| crystal | theory | remark | fraction of the highest occupied orbital localized on Sn [%] | fraction of the highest occupied orbital localized on Zn [%] | fraction of the highest occupied orbital localized on O [%] |
|---|---|---|---|---|---|
| a-Sn-Zn-O with an Sn:Zn atomic ratio of 2:1 | HSE | a learned potential made the glass; not checked against measurements | 2 | 9 | 89 |